DFT results

Formula & Symmetry & Method & Conduction-band effective mass [m_0] \\
\hline
NdSBr & P2₁/c & r2SCAN+rVV10 & 1.00 \\
RbEuPSe₄ & P2₁/m & r2SCAN+rVV10 & 1.00 \\
BaSn₂F₆ & C2/c & r2SCAN meta-GGA & 2.10 \\
C₆H₁₀O₆ & C2 & r2SCAN+rVV10 & 16.00 \\
Na₄Sc₃NpSe₈ & R3̄m & r2SCAN meta-GGA & 0.83 \\
TbMoO4Br & P-1 & r2SCAN meta-GGA & 1.70 \\
AgPdPtO₄ & Imma & r2SCAN meta-GGA & 0.84 \\
C₁₁H₁₄N₂O₂ & C2/c & r2SCAN+rVV10 & 11.00 \\